First-principles data

compound	space group	case	theory	remark	result
SrCaMgAsSb	Cmc21	-	GGA-PBEsol	-	bulk modulus 40 GPa
Ga3AlP2As2	#42	under +3.6% shear between [010] and [001]	GGA-PBEsol	-	computed band gap 0.95 eV
Ti3Ge5As	#5	-	r²SCAN	-	lowest optical phonon at the zone centre (negative if imaginary) 106.7 cm⁻¹
MgInAlO4	#160	+1% strain applied along the [0001] axis	HSE06	-	computed smallest direct gap 4.498 eV
rocksaline MgMoN2	-	+1.6% strain applied along the [11-20] axis	GGA-PBEsol	-	lowest optical phonon at the zone centre (negative if imaginary) 118.6 cm⁻¹; mean lattice thermal conductivity at 300 K 51.60 W/(m K); lattice thermal conductivity across the c axis at 300 K 63.98 W/(m K); lattice thermal conductivity along the c axis at 300 K 26.85 W/(m K); mean lattice thermal conductivity at 300 K with a single isotope of each element 62.63 W/(m K)
MgAg2SiSe4	#121	-	vdW-DF-cx	-	formation energy -0.44 eV per atom
HfSi3C4	#38	at the lattice parameters of TiSi3C4	MVS	-	computed band gap 1.22 eV
ZnTl2	I4/mcm	-	vdW-DF-cx	-	volume 24.2 Å³ per atom
Sr2MnO4	I4/mmm	+1.2% biaxial strain in the (100) plane	GGA-PBEsol	not the ground state	magnetic moment 0.43 μB per atom
AuSeH	#2	-	SCAN	-	computed smallest direct gap 1.167 eV
Tl2Pb2S3	#12	-	r2SCAN+rVV10	-	shortest distance from Tl to its first shell of neighbours 2.906 Å; longest distance from Tl to its first shell of neighbours 3.266 Å
CaGe3S4	Pm	-2.4% biaxial strain in the (010) plane	rVV10	-	computed band gap 0.69 eV